| Formula | Symmetry | System | Theory | Remark | Result |
|---|---|---|---|---|---|
| Lu1 Pd1 Sn1 | P31m, #157 | neutral Lu interstitial, simulation box of 27 atoms | r²SCAN | - | maximum host-atom displacement Δr<sub>max</sub> 0.735 Å |
| Pt1 Y2(001) | Pnma, #62 | 8.7 Å slab | GGA-PBEsol | - | near-Fermi-level density of states (DOS, window half-width ≈ 0.4 eV) 0.999 states/eV per atom |
| As1 B4 P2 Sb1(010) | Cm, #8 | 8.4 Å slab | GGA-PBEsol | - | surface energy 1.64 J/m2 |
| ordered In<sub>0.25</sub>Al<sub>0.75</sub>As(11-20) | P3m1, #156 | 6.1 Å slab | N12-SX | - | EA 4.10 eV |
| Bi1 Ir1 P1 | P2<sub>1</sub>/c, #14 | - | PET-OMat-S (machine-learned potential) | - | polycrystalline shear modulus in the Voigt-Reuss-Hill approximation 70.12 GPa; polycrystalline Young's modulus (Hill) 177.9 GPa; isotropic Poisson ratio (VRH) 0.269; isotropic aggregate V<sub>P</sub> 4.338 km/s; speed of sound (shear waves, polycrystal) 2.439 km/s; Debye temperature derived from elastic moduli 296.2 K |
| Ir1 Rh4(10-11) | R-3m, #166 | 9.3 Å slab | HSE | - | calculated bandgap 0.00 eV |
| Co1 H3 Sc1 | Cmcm, #63 | - | PET-OMat-S (machine-learned potential) | - | bulk modulus K 114 GPa |
| EuAl3B4O12 | R32 | N substituting for O (site 2 of 3), 1 in 24 | HISS | - | total spin moment m<sub>s</sub> of the cell 11 Bohr magnetons; maximum spin magnetic moment on a single atom 5.951 Bohr magnetons |
| Co1 Fe1 Mn2(11-20) | R3m, #160 | 3.6 Å slab | GGA-PBEsol | doubtful | average nearest-neighbor distance ⟨d<sub>NN</sub>⟩ 2.330 Å; slab thickness between the outermost nuclei 2.717 Å; minimum distance between any two atoms 2.242 Å |
| Mo1 S8 Ti1 W2 | P3m1, #156 | neutral S-site vacancy (site 6 of 8), 48-site supercell, all Δμ = 0 relative to the elemental phases | PET-OMAD-S (machine-learned potential) | doubtful: it includes the strain energy of another functional's geometry | E<sub>form</sub> 3.49 eV |
| Ti4Fe | I4/m | - | r2SCAN+rVV10 | - | near-Fermi-level density of states (DOS, window half-width ≈ 0.2 eV) 1.201 states/eV per atom |
| Zr6RuTe2 | P31m | S substituting for Te, 1 in 6 | GGA-PBEsol | - | substitution energy -0.69 eV |
| Cd3Zn3TeS3Se2 | Cm | - | HSE | - | formation energy -0.78 eV per atom |
| BaY<sub>2</sub>O<sub>4</sub> (barium yttrium oxide) | Cmcm, #63 | substitutional Cl on the O site (next to 2 Y), 1 out of 16 | HSE | - | calculated width of the largest electronic gap close to E<sub>F</sub> 4.111 eV; calculated gap between the highest occupied and lowest unoccupied levels 0.000 eV |
| As3 Be4 Na1 | R-3m, #166 | neutral As-site vacancy (8-fold site), 32-site supercell, all Δμ = 0 relative to the elemental phases | BEEF-vdW | - | E<sub>form</sub> 2.02 eV |
| Ge1 Sc2(100) | P4/nmm, #129 | 10.1 Å slab | r²SCAN | - | surface energy 1.37 J/m2 |
| Cl6 Cu2 Te1 | R-3, #148 | 2D sheet, 2-layer-thick film | HSE06+D3 | - | calculated lowest direct band-gap energy E<sub>dir</sub> 2.960 eV |
| Au2 Cu1(001) | I4/mmm, #139 | 17.2 Å slab | r2SCAN+rVV10 | - | work function 5.00 eV |
| Ag4 Cu1 La8 Mg2 Zn1 | P2/m, #10 | - | SG4 | doubtful: it includes the strain energy of another functional's geometry | mixing energy relative to MgLa<sub>4</sub>Ag<sub>2</sub>Zn and MgLa<sub>4</sub>Ag<sub>2</sub>Cu in the R-3m structure -2.456 meV atom⁻¹ |
| ordered MoAs<sub>0.75</sub>P<sub>0.25</sub> | Pm, #6 | substitutional Si on the As site (site 1 of 3), 1 out of 12 | r²SCAN | - | substitution energy -0.01 eV |
| CuTa<sub>2</sub>O<sub>6</sub> (copper(II) tantalate) | P-1, #2 | (001)-oriented surface, 17.8 Å slab | r²SCAN | not the ground state | EA 3.94 eV |
| Pb8Sn2S8TeSe | Amm2 | - | PET-MAD-S 1.6 (machine-learned potential) | - | formation energy -0.60 eV per atom |
| Ac2 As1 Cd2 O2 P1 | Imma, #74 | - | SevenNet-0 (machine-learned potential) | - | speed of sound (shear waves, polycrystal) 1.966 km/s; Debye temperature derived from elastic moduli 234.3 K |
| Hf2 Ir3 Mg1(101) | P4/mmm, #123 | 9.0 Å slab | mBEEF | doubtful: it includes the strain energy of another functional's geometry | surface energy 2.39 J/m2 |